orthorhombic Tm₃Ni₃Al (Cmcm) was studied in r2SCAN (remark: 4f moments left out), where its net magnetic moment equals 0.00 μB/atom.